Calculated properties

According to DD-PBE0, substitutional H on an O site in a-In₂O₃ (150-atom supercells) (remark: a learned potential made the glass; not checked against measurements) has a standard deviation over sites of the reaction energy per H of filling the vacancy from H2 gas (charge 0 when empty and +1 when filled, Fermi level at the conduction band minimum) of 0.58 eV and a standard deviation over sites of the reaction energy per H of filling the vacancy from H2 gas (charge +2 when empty and +1 when filled, Fermi level at the conduction band minimum) of 0.26 eV.

At the HSE06 (relaxed in HSE06) level, H_O in a-InHfO (In:Hf = 5:1) (remark: a learned potential made the glass; not checked against measurements) shows a standard deviation over sites of the reaction energy per H of filling the vacancy from H2 gas (charge 0 when empty and +1 when filled, Fermi level at the conduction band minimum) of 0.39 eV.